Computed values

zinc-blende InP, Cd-on-In substitution complexed with a H interstitial, charge 0, C3v symmetry by RPBE at r2SCAN's lattice -> H-P bond distance at the defect in the 64-site cell with one k-point 1.420 Å